Computed values

| compound | symmetry | case | theory | remark | result |
|---|---|---|---|---|---|
| TiMnSb | P4/nmm | +2.25% shear strain between [001] and [100] | DFT-r2SCAN | - | mean distance to the nearest neighbour 2.559 Å; shortest distance from Sb to its first shell of neighbours 2.627 Å; longest distance from Sb to its first shell of neighbours 3.110 Å |
| Hg3S2Se | P6_3mc | - | DFT-r2SCAN | doubtful | mean distance to the nearest neighbour 2.590 Å; lattice constant c 20.91 Å; mean distance from the Hg site to its 4 nearest neighbours 2.610 Å |
| Na3Mn2BiO6 | C2 | +2.25% biaxial strain in the (001) plane, other dimensions held | DFT-r2SCAN | - | mean distance to the nearest neighbour 2.083 Å; shortest distance from O to its first shell of neighbours 1.936 Å; longest distance from O to its first shell of neighbours 2.022 Å |
| V2TaC2 | C2/c | on the lattice of Zr2TaC2 | DFT-r2SCAN | - | mean distance to the nearest neighbour 2.125 Å; mean distance from the V site to its 4 nearest neighbours 2.239 Å |
| NiW8 | I4/mmm | on the lattice of TiW8 | DFT-r2SCAN | - | mean distance to the nearest neighbour 2.719 Å; mean distance from the Ni site to its 8 nearest neighbours 2.714 Å |
| HfTi4S10 | P-3m1 | +3% biaxial strain in the (0001) plane, other dimensions held | r2SCAN+D3(BJ) | - | mean distance to the nearest neighbour 2.468 Å; shortest distance from Hf to its first shell of neighbours 2.522 Å; longest distance from Hf to its first shell of neighbours 2.522 Å |
| BaLaNiSbO6 | Cm | on the lattice of BaLaNiBiO6 | DFT-PBEsol | - | mean distance to the nearest neighbour 2.133 Å; mean distance from the Sb site to its 6 nearest neighbours 2.028 Å |
| HfPt4Se7Te3 | P3m1 | on the lattice of HfSn4Se7Te3 | r2SCAN+rVV10 | - | mean distance to the nearest neighbour 2.612 Å; mean distance from the Pt site to its 6 nearest neighbours 2.598 Å |